r²SCAN+rVV10 gives tetragonal La$_5$IrSe$_4$ (#139) a dip position in the reflection spectrum of 670 nm and a reflectance at the dip minimum of 20 %. r²SCAN+rVV10 gives orthorhombic Ac$_3$SiSe$_2$ (#71) a dip position in the reflection spectrum of 580 nm and a reflectance at the dip minimum of 23 %. r²SCAN gives tetragonal BaAgGaGe$_2$ (#119) a dip position in the reflection spectrum of 690 nm and a reflectance at the dip minimum of 48 %. r²SCAN gives hexagonal YIrAs (#189) a dip position in the reflection spectrum of 460 nm and a reflectance at the dip minimum of 40 %. r²SCAN gives orthorhombic Ca$_2$Mg$_3$Au$_9$ (#21) a dip position in the reflection spectrum of 650 nm and a reflectance at the dip minimum of 66 %. r²SCAN predicts that Sc5Rh4Au (P4/mmm) has a dip position in the reflection spectrum of 430 nm and a reflectance at the dip minimum of 27 %. r²SCAN predicts that tetragonal CaCoIrB$_2$ (#119) has a dip position in the reflection spectrum of 440 nm and a reflectance at the dip minimum of 29 %. r²SCAN gives tetragonal TaMnPt$_2$ (#123) a dip position in the reflection spectrum of 410 nm and a reflectance at the dip minimum of 53 %. r²SCAN gives tetragonal V$_3$CoNi$_2$ (#123) a dip position in the reflection spectrum of 440 nm and a reflectance at the dip minimum of 59 %. r²SCAN predicts that orthorhombic YZrZn (#63) has a dip position in the reflection spectrum of 620 nm and a reflectance at the dip minimum of 51 %. r²SCAN gives cubic LaAu$_4$Sb (#216) a dip position in the reflection spectrum of 610 nm and a reflectance at the dip minimum of 55 %. r²SCAN predicts that rhombohedral NaCu$_6$Se$_4$ (#166) has a dip position in the reflection spectrum of 450 nm and a reflectance at the dip minimum of 21 %. r²SCAN gives Sc4PS3 (Cmmm) a dip position in the reflection spectrum of 520 nm and a reflectance at the dip minimum of 11 %. r²SCAN gives orthorhombic Ba$_3$Mg$_4$Pd$_4$ (#71) a dip position in the reflection spectrum of 460 nm and a reflectance at the dip minimum of 45 %. r²SCAN predicts that tetragonal BaMg$_2$AgZn (#107) has a dip position in the reflection spectrum of 620 nm and a reflectance at the dip minimum of 63 %. r²SCAN gives TaMoPt6 (Pmm2) a dip position in the reflection spectrum of 550 nm and a reflectance at the dip minimum of 56 %. r²SCAN gives cubic Pd$_2$CuBi (#225) a dip position in the reflection spectrum of 620 nm and a reflectance at the dip minimum of 38 %. r²SCAN predicts that orthorhombic Ni$_2$SnAs (#59) has a dip position in the reflection spectrum of 440 nm and a reflectance at the dip minimum of 43 %. r²SCAN gives rock-salt zirconium monophosphide a dip position in the reflection spectrum of 580 nm and a reflectance at the dip minimum of 33 %. r²SCAN gives tetragonal HfPt$_9$Zn$_2$ (#123) a dip position in the reflection spectrum of 700 nm and a reflectance at the dip minimum of 51 %. r²SCAN+rVV10 gives hexagonal platinum ditelluride (#186) a dip position in the reflection spectrum of 560 nm and a reflectance at the dip minimum of 51 %. r²SCAN gives B2 W$_{0.5}$Mo$_{0.5}$ (#221) a dip position in the reflection spectrum of 580 nm and a reflectance at the dip minimum of 54 %. r²SCAN predicts that orthorhombic SrCaRhCu (#38) has a dip position in the reflection spectrum of 430 nm and a reflectance at the dip minimum of 43 %. r²SCAN predicts that orthorhombic Zr$_6$MoRh$_5$ (#65) has a dip position in the reflection spectrum of 440 nm and a reflectance at the dip minimum of 46 %.